DFT results

At the HSE06 ΔSCF on r²SCAN+rVV10 geometries level, an O atom (bonded to C; one of 3 alike) of intact adsorbed dicobalt hexacarbonyl tert-butylacetylene on clean monoclinic ZrO2(-111) surface (surface concentration Γ = 0.75 nm⁻²) (remark: its lab check passed, but had no case like this; at best metastable, as a reacted form is lower; less sure, as electrons probably drifted into a level that the hole pulls down) shows an E_B(O 1s) (adsorbate-free surface E_vac = 0, calibrated to one experimental line) of 538.17 eV and an O 1s core-level shift with respect to the substrate line of 2.99 eV.